First-principles data

ordered Ge1.5Si1.5N4 in R3, neutral silicon monovacancy, simulation box of 28 atoms by LDA => total magnetic moment per cell 4 Bohr magnetons, maximum atom-resolved spin moment 0.259 Bohr magnetons
WMo3STe7 in P3m1 by rev-vdW-DF2 => ΔHf -0.27 eV atom⁻¹